Simulation summary

Calculations on Ag2BGaO4 [I-4, #82] (biaxial ε∥ = +1.5%, (001) plane) with N12-SX yield a calculated band gap of 1.94 eV.
With HSE06 hybrid DFT, we obtain for AlAuCuZn [F-43m, #216] a calculated band gap of 0.00 eV.
Calculations on B6Nb2W [R-3m, #166] with HSE06 hybrid DFT yield a calculated band gap of 0.00 eV.
Calculations on Br4ClILa2 [Amm2, #38] with DFT-LDA yield a calculated band gap of 2.29 eV.
Calculations on β-cristobalite silica [I-42d, #122] (+4.5% shear, axes [110] and [001]) with HSE06 hybrid DFT yield a calculated band gap of 7.49 eV. Measurements on unstrained SiO2 (amorphous, fused silica) find a band gap of 9.0 eV (298 K).
Calculations on AgLiPd2Zr2 [Amm2, #38] with LDA (VWN) yield a calculated band gap of 0.00 eV.
Calculations on HgW3 [Pm-3n, #223] with HSE06 hybrid DFT yield a calculated band gap of 0.00 eV.
With LC-ωPBE, we obtain for Ag2HgSiO4 [Pmn21] a calculated band gap of 6.67 eV.
With v2-sregTM, we obtain for Hg2PbTe4Zn [P3m1, #156] a calculated band gap of 0.37 eV.
Calculations on As2Ga3In2P3 [R3m, #160] with r²SCAN+D3(BJ)-ATM+SOC yield a calculated band gap of 0.54 eV.
Calculations on W2TaVC2 [Cm] with HSE06 hybrid DFT yield a calculated band gap of 0.00 eV.
With HISS, we obtain for zinc orthotitanate [Imma, #74] a calculated band gap of 4.03 eV. In the lab, Zn2TiO4 (cubic inverse spinel, Fd-3m) shows an optical gap of 3.44 eV (direct Tauc plot, phase assigned within multiphase powder, diffuse reflectance Tauc plot).
Calculations on AlGaSb2 [R3m, #160] (4/4 superlattice) with HSE06 hybrid DFT yield a calculated band gap of 1.12 eV.
With HSE06 hybrid DFT, we obtain for CaLi2Zn2 [I4/mmm, #139] a calculated band gap of 0.00 eV.
Calculations on Al4As4BSb [R3m, #160] with HSE06 hybrid DFT yield a calculated band gap of 0.00 eV.
With HSE06 hybrid DFT, we obtain for MgCdO2 [R3m] (at 8 GPa) a calculated band gap of 2.24 eV.